Calculated properties

## ordered Hf₀.₅Zr₀.₅GeO₄ [I4̄], +2% isotropic strain within the (001) plane
SevenNet-l3i5+D3(BJ) (machine-learned potential) results
cell volume per atom: 10.8 Å^3/atom

## K₂TlScBr₆ [Fm3̄m], under an applied pressure of 8 GPa
CHGNet 0.3.0 (machine-learned potential) results
cell volume per atom: 29.7 Å^3/atom

## 2H-chromium diselenide, +2% isotropic strain within the (0001) plane
rVV10 results
cell volume per atom: 20.0 Å^3/atom

## Ti₂W₃CN₄ [P3m1]
PET-MAD-S 1.6 (machine-learned potential) results
cell volume per atom: 10.0 Å^3/atom